First-principles data

Q: What does RPBE//r2SCAN+rVV10 give for the etch step (*Si)3SiH + HF(g) + H2O(g) → (*Si)3SiF + H2(g) + H2O(g) (HF replacing H, with H2O as the proton's relay) on Si(111) with one H bonded to every outermost Si atom (1.15 nm^2 surface supercell) (remark: not checked against measurements)?
A: The co-adsorption energy of both molecules before reaction (negative if bound) is -0.20 eV, the reaction energy (from the separated reactants to the separated products) is -0.85 eV, the reaction energy (from the separated reactants to the adsorbed products, before desorption) is -0.88 eV and the desorption energy of both gaseous products is 0.04 eV.

Q: What does HSE06-D3(BJ)//r2SCAN+rVV10 give for the etch step (*O)3Si(OH) + HF(g) + HF(g) → (*O)2SiF(OH) + *OH + HF(g) (HF breaking the Si-O back bond, with a second HF as the proton's relay) on amorphous SiO2 surface bearing 1.4 free OH groups per square nanometer (reaction site: Si, initial bonds to O: 1.62, 1.64, 1.64 and 1.66 Å, bond broken: 1.66 Å, cell area: 1.45 nm²) (remark: not checked against measurements; one patch of a glass that a learned potential made; one site of one small amorphous model; the surface is metastable, as it has a lower form)?
A: The co-adsorption energy of both molecules before reaction (negative if bound) is -1.22 eV and the reaction energy (from the separated reactants to the separated products, at the best site found) is -2.21 eV.

Q: What does HSE06-D3(BJ)//r2SCAN+rVV10 with a CCSD(T) cluster correction give for the etch step (*Ge)2(*GeH)GeH + HF(g) + NH3(g) → (*Ge)2(*GeH)GeF + H2(g) + NH3(g) (HF replacing H, with NH3 as the proton's relay) on H-Ge(100) surface (2×1, 1 H on each dimer atom) (supercell cross-section 1.28 nm²) (remark: not checked against measurements)?
A: The co-adsorption energy of both molecules before reaction (negative if bound) is -0.79 eV, the reaction energy (from the separated reactants to the separated products) is -0.22 eV, the reaction energy (from the separated reactants to the adsorbed products, before desorption) is -0.68 eV and the desorption energy of both gaseous products is 0.47 eV.

Task: estimate the RPBE//r2SCAN+rVV10 result for the etch step (*N)3Si(NH2) + HF(g) + H2O(g) → (*N)2SiF(NH2) + *NH + H2O(g) (HF breaking the Si-N back bond, with H2O as the proton's relay) on amorphous Si3N4 with 4.3 NH2 and 4.3 NH per nm² (at the Si that starts bonded to N at 1.72, N at 1.75, N at 1.77 and N at 1.77 Å, whose 1.77 Å bond breaks, 1.16 nm² cell) (remark: not checked against measurements; one patch of a glass that a learned potential made; one site of one small amorphous model; the surface is metastable, as it has a lower form).
Answer: co-adsorption energy of both molecules before reaction (negative if bound) -0.68 eV

Q: What does r2SCAN+rVV10 give for the etch step (*GeH)(*Si)2SiF + HF(g) + H2O(g) → (*Si)2SiF2 + *GeH2 + H2O(g) (HF breaking the Si-Ge dimer bond, with H2O as the proton's relay) on Si0.5Ge0.5(100)-(2×1), with one H on each dimer atom (at the Si that starts bonded to F at 1.62, Si at 2.35, Si at 2.36 and Ge at 2.46 Å, whose 2.46 Å bond breaks, 1.22 nm² cell) (remark: not checked against measurements; one random arrangement of the alloy)?
A: The co-adsorption energy of both molecules before reaction (negative if bound) is -0.87 eV, the reaction energy (from the separated reactants to the separated products) is -1.51 eV, the reaction energy (from the separated reactants to the adsorbed products, before desorption) is -1.73 eV and the desorption energy of the gaseous product is 0.22 eV.